First-principles data

HSE06 predicts that Ag2Cu3AuI8 in No. 5 (remark: doubtful: it includes the strain energy of another functional's geometry) has an E_mix (ref. AgCu2I4 and AgAu2I4, both I-4) of -0.255 meV per atom.